crystal & space group & case & functional & lowest antisite pair formation energy [eV] \\
\hline
orthorhombic CuGaTeSe & I2_12_12_1 & - & r2SCAN+rVV10 & 0.85 \\
orthorhombic AgCuS (silver copper sulfide) & Pnma & - & DFT (r2SCAN) & 0.49 \\
tetragonal Bi2O2Te (bismuth oxytelluride) & I4/mmm & - & r2SCAN+rVV10 & 3.07 \\
L12 PdCu3 & - & - & DFT (r2SCAN) & 0.33 \\
hexagonal Fe6Ge2Si & P-62m & - & DFT (r2SCAN) & 0.44 \\
monoclinic Tl2Hg3Te4 & C2/c & - & r2SCAN+rVV10 & 0.65 \\
orthorhombic Ru2Sn & Pnma & - & DFT (r2SCAN) & -0.03 \\
tetragonal MnPt4Zn3 & I4/mmm & - & DFT (r2SCAN) & 0.07 \\
tetragonal CuHg2GaSe4 & I-4 & elements: metals & r2SCAN+rVV10 & 0.20 \\
CuAlSnS4 & P4122 & elements: metals & DFT (r2SCAN) & 0.16 \\
SrZrSe3 & Pnma & - & r2SCAN+rVV10 & 2.87 \\
monoclinic Sr19Al9N9 & C2/m & - & r2SCAN+rVV10 & -1.95 \\